{"compound": "rutile TiO2", "system": "substitutional Os on the Ti site, spin magnetic moments of 2 and 3 μB in charge states +2 and +1, respectively", "method": "HISS + one-dimensional multiphonon theory with HSE06 coupling", "remark": "the carrier changes its orbital on the way; depends on the cell's size; the host also self-traps holes; from an extrapolated curve; depends on where the coupling is taken; such values missed their lab check badly, and real capture can be far faster", "hole trapping cross-section at 300 K, direct multiphonon mechanism, trap charge +1 before capture [cm²]": 1.2e-17}